{"compound": "SrLa2In6", "space_group": "P6/mmm", "method": "DFT-r2SCAN", "interband ε2 (3 eV)": 14, "interband ε2 (5 eV)": 5.9}
{"compound": "La-Pt-Ga compound La₆PtGa₂", "space_group": "P-62m", "method": "DFT-r2SCAN", "interband ε2 (0.5 eV)": 108, "interband ε2 (0.75 eV)": 68, "interband ε2 (1 eV)": 49, "interband ε2 (1.25 eV)": 38, "interband ε2 (1.5 eV)": 31, "interband ε2 (2 eV)": 19}
{"compound": "Ni6GaAl2", "space_group": "P-3m1", "method": "DFT-r2SCAN", "interband ε2 (0.5 eV)": 68, "interband ε2 (0.75 eV)": 36, "interband ε2 (1 eV)": 31, "interband ε2 (1.25 eV)": 22, "interband ε2 (1.5 eV)": 20, "interband ε2 (2 eV)": 14}
{"compound": "Sc-Al compound ScAl", "space_group": "Pbam", "method": "DFT-r2SCAN", "interband ε2 (3 eV)": 13, "interband ε2 (5 eV)": 7.4}
{"compound": "Ti-Rh-Ir compound TiRh₄Ir", "space_group": "Cmmm", "method": "DFT-r2SCAN", "interband ε2 (3 eV)": 26, "interband ε2 (5 eV)": 6.1}
{"compound": "calcium lanthanum phosphide (CaLa₅P₆)", "space_group": "C2/m", "method": "r²SCAN+rVV10", "interband ε2 (0.5 eV)": 11, "interband ε2 (0.75 eV)": 6.5, "interband ε2 (1 eV)": 6.8, "interband ε2 (1.25 eV)": 7.2, "interband ε2 (1.5 eV)": 6.9, "interband ε2 (2 eV)": 6.2}
{"compound": "cerium protactinium oxide (Ce₂PaO₆)", "space_group": "Immm", "method": "DFT-r2SCAN", "interband ε2 (0.5 eV)": 0.59, "interband ε2 (0.75 eV)": 1.4, "interband ε2 (1 eV)": 0.51, "interband ε2 (1.25 eV)": 0.46, "interband ε2 (1.5 eV)": 0.27, "interband ε2 (2 eV)": 0.10}
{"compound": "magnesium cobalt ruthenium phosphide (MgCoRuP₂)", "space_group": "I-4m2", "method": "DFT-r2SCAN", "interband ε2 (3 eV)": 9.4, "interband ε2 (5 eV)": 11}
{"compound": "Ag-Zn compound AgZn₃", "space_group": "Imm2", "method": "DFT-r2SCAN", "interband ε2 (3 eV)": 13, "interband ε2 (5 eV)": 2.5}
{"compound": "YMgZn2", "space_group": "Fm-3m", "method": "DFT-r2SCAN", "interband ε2 (3 eV)": 20, "interband ε2 (5 eV)": 5.3}
{"compound": "Ba-Ag-In compound BaAg₂In₂", "space_group": "I4/mmm", "method": "DFT-r2SCAN", "interband ε2 (3 eV)": 4.7, "interband ε2 (5 eV)": 4.6}
{"compound": "CaMgAu2Zn2", "space_group": "P-3m1", "method": "DFT-r2SCAN", "interband ε2 (0.5 eV)": 47, "interband ε2 (0.75 eV)": 22, "interband ε2 (1 eV)": 22, "interband ε2 (1.25 eV)": 19, "interband ε2 (1.5 eV)": 14, "interband ε2 (2 eV)": 10}
{"compound": "Rh-Zn-Al compound RhZn₂Al", "space_group": "I-4m2", "method": "DFT-r2SCAN", "interband ε2 (3 eV)": 16, "interband ε2 (5 eV)": 12}
{"compound": "zirconium rhodium silicide (Zr₃Rh₄Si₄)", "space_group": "Immm", "method": "DFT-r2SCAN", "interband ε2 (0.5 eV)": 39, "interband ε2 (0.75 eV)": 23, "interband ε2 (1 eV)": 19, "interband ε2 (1.25 eV)": 24, "interband ε2 (1.5 eV)": 29, "interband ε2 (2 eV)": 22}
{"compound": "YScGeSe", "space_group": "R3m", "method": "DFT-r2SCAN", "interband ε2 (3 eV)": 9.7, "interband ε2 (5 eV)": 5.6}
{"compound": "V-Ni-Ga compound V₄NiGa", "space_group": "Cmmm", "method": "DFT-r2SCAN", "interband ε2 (0.5 eV)": 74, "interband ε2 (0.75 eV)": 66, "interband ε2 (1 eV)": 41, "interband ε2 (1.25 eV)": 34, "interband ε2 (1.5 eV)": 30, "interband ε2 (2 eV)": 21}
{"compound": "Zr-Ni-Ir compound ZrNiIr₂", "space_group": "P4/mmm", "method": "DFT-r2SCAN", "interband ε2 (0.5 eV)": 44, "interband ε2 (0.75 eV)": 52, "interband ε2 (1 eV)": 37, "interband ε2 (1.25 eV)": 29, "interband ε2 (1.5 eV)": 28, "interband ε2 (2 eV)": 23}
{"compound": "La3Au2N", "space_group": "C2/c", "method": "DFT-r2SCAN", "interband ε2 (3 eV)": 8.4, "interband ε2 (5 eV)": 7.8}
{"compound": "Sc-Ni-Pt compound Sc₄Ni₃Pt₂", "space_group": "C2/m", "method": "DFT-r2SCAN", "interband ε2 (3 eV)": 13, "interband ε2 (5 eV)": 11}
{"compound": "Zr4C2Te", "space_group": "R-3m", "method": "DFT-r2SCAN", "interband ε2 (0.5 eV)": 16, "interband ε2 (0.75 eV)": 39, "interband ε2 (1 eV)": 39, "interband ε2 (1.25 eV)": 34, "interband ε2 (1.5 eV)": 23, "interband ε2 (2 eV)": 12}
{"compound": "vanadium molybdenum phosphide (VMoP₂)", "space_group": "P-3m1", "method": "DFT-r2SCAN", "interband ε2 (3 eV)": 18, "interband ε2 (5 eV)": 13}
{"compound": "ScFePd6", "space_group": "Fm-3m", "method": "DFT-r2SCAN", "interband ε2 (0.5 eV)": 32, "interband ε2 (0.75 eV)": 37, "interband ε2 (1 eV)": 37, "interband ε2 (1.25 eV)": 35, "interband ε2 (1.5 eV)": 27, "interband ε2 (2 eV)": 28}
{"compound": "Ca3Ni6PdB2", "space_group": "R-3m", "method": "DFT-r2SCAN", "interband ε2 (3 eV)": 8.6, "interband ε2 (5 eV)": 6.2}
{"compound": "Sc5Pd9Si7", "space_group": "P-6", "method": "DFT-r2SCAN", "interband ε2 (3 eV)": 13, "interband ε2 (5 eV)": 7.8}
{"compound": "La-Ag-Zn-Al compound La₂AgZn₃Al₄", "space_group": "P-4m2", "method": "DFT-r2SCAN", "interband ε2 (0.5 eV)": 42, "interband ε2 (0.75 eV)": 29, "interband ε2 (1 eV)": 24, "interband ε2 (1.25 eV)": 26, "interband ε2 (1.5 eV)": 26, "interband ε2 (2 eV)": 24}
{"compound": "scandium zirconium phosphide (Sc₄ZrP₅)", "space_group": "Immm", "method": "DFT-r2SCAN", "interband ε2 (0.5 eV)": 23, "interband ε2 (0.75 eV)": 9.3, "interband ε2 (1 eV)": 8.5, "interband ε2 (1.25 eV)": 9.3, "interband ε2 (1.5 eV)": 9.7, "interband ε2 (2 eV)": 12}
{"compound": "Ca-Pt compound Ca₄Pt", "space_group": "I4₁/amd", "method": "DFT-r2SCAN", "interband ε2 (3 eV)": 2.0, "interband ε2 (5 eV)": 3.0}
{"compound": "Mo-Ru-Ga compound MoRu₅Ga₄", "space_group": "P4/mmm", "method": "DFT-r2SCAN", "interband ε2 (0.5 eV)": 57, "interband ε2 (0.75 eV)": 36, "interband ε2 (1 eV)": 17, "interband ε2 (1.25 eV)": 15, "interband ε2 (1.5 eV)": 16, "interband ε2 (2 eV)": 20}
{"compound": "Ca2AgSi", "space_group": "Fm-3m", "method": "DFT-r2SCAN", "interband ε2 (3 eV)": 10, "interband ε2 (5 eV)": 3.9}
{"compound": "Cr-Mn-Rh-Zn compound CrMnRhZn", "space_group": "F-43m", "method": "DFT-r2SCAN", "interband ε2 (3 eV)": 15, "interband ε2 (5 eV)": 7.4}
{"compound": "yttrium rhenium carbide (Y₂ReC₂)", "space_group": "Pnma", "method": "DFT-r2SCAN", "interband ε2 (3 eV)": 11, "interband ε2 (5 eV)": 7.1}
{"compound": "barium palladium silver antimonide (Ba₂PdAg₃Sb₄)", "space_group": "P-4m2", "method": "r²SCAN+rVV10", "interband ε2 (3 eV)": 12, "interband ε2 (5 eV)": 7.2}